We ran r2SCAN meta-GGA on monoclinic Ca2NiH4 (space group C2/c, No. 15) and found that its n-type DOS effective mass is 2.8 mₑ, its Nc at room temperature is 1.2e+20 per cm³, its energy of the next conduction band above the lowest one is 0.07 eV, its mh is 3.5 mₑ, its hole DOS effective mass is 11 mₑ and its effective density of states for holes at room temperature is 9.2e+20 per cm³.
When InIrS (space group Pmn21) is calculated with r2SCAN meta-GGA, the convex hull distance ΔE_hull is 42 meV per atom, the cohesion energy is 4.59 eV per atom, the density ρ is 10.17 g/cc and the formation energy E_f calculated with spin–orbit coupling (SOC) is -0.418 eV per atom.